Simulation summary

According to DFT (PBEsol), the (100) ScInCrF6 surface [C2] (thickness t = 8.7 Å) has a net magnetization of 0.44 μB/atom. At the hybrid DFT (HSE06) level, Na2Li2IrO4 [C2/m] shows a net magnetization of 0.11 μB/atom. According to DFT-LDA, a (110) film of MnNi2Al3 (~8 Å thick, outermost Al replaced by Zn) has a net magnetization of 0.54 μB/atom. According to hybrid DFT (HSE06), the (110) CoPtNi2Al2 surface [P4mm] (thickness t = 8.0 Å) has a net magnetization of 0.33 μB/atom. At the LDA+U level, the (311) surface of CmO2 [Fm-3m] (9.7 Å film) shows a net magnetization of 2.00 μB/atom. According to DFT-LDA, Cu3Au-type Mn3Sb has a net magnetization of 2.26 μB/atom. According to hybrid DFT (HSE06), the (10-11) CoNi surface [P-3m1] (thickness t = 6.2 Å) (remark: doubtful: the cells may be in different spin or electronic states, so their differences needn't come from the stated change) has a net magnetization of 1.40 μB/atom. According to DFT (r2SCAN), the (110) FeCo4Pt5 surface [Pmmm] (thickness t = 6.5 Å) has a net magnetization of 1.37 μB/atom. At the DFT (PBEsol) level, a (0001) film of TaCo2Ni (film thickness ~12 Å, plane indexed on the ordered lattice) shows a net magnetization of 0.27 μB/atom. At the hybrid DFT (HSE06) level, the (001) NiWO4 surface [P21/c] (thickness t = 5.0 Å) shows a net magnetization of 0.33 μB/atom. According to DFT (PBEsol), the (110) RhCo surface [P4mm] (thickness t = 7.4 Å) has a net magnetization of 1.11 μB/atom. At the hybrid DFT (HSE06) level, the (110) MnRh2Al surface [Fm-3m] (thickness t = 4.2 Å) shows a net magnetization of 1.25 μB/atom.